crystal  system  theory  remark  thermodynamically stable charge state with EF at the valence band maximum of amorphous Al2O3 [e]  equilibrium charge state at EF = EC in a-Al2O3 [e]
oxygen-vacancy–chlorine complex near the interface of an amorphous Al2O3 film on amorphous SiO2  0.6 Å into the amorphous Al2O3 from interface 1  r2SCAN  one site in one model; shallow levels aren't counted; includes a wider rearrangement of the stack; its depth differs with its charge  1  -1